Computed values

Q: What does r2SCAN+rVV10 give for Fe(110) bonded to PbO(001) (remark: this method failed a lab check: a work of adhesion's change between two substrates)?
A: The interface separation energy is 1.00 J/m^2, the interfacial work of adhesion (bounded above by 2γ of the metal) is 1.00 J/m^2 and the equilibrium contact angle is 130 °.

Task: estimate the r2SCAN+rVV10 result for CoAl(110) bonded to Zr-ended Zr<sub>2</sub>SnC(0001).
Answer: interface separation energy 4.26 J/m^2, interfacial work of adhesion (bounded above by 2γ of the metal) 4.26 J/m^2, equilibrium contact angle 54 ° and interfacial separation 2.41 Å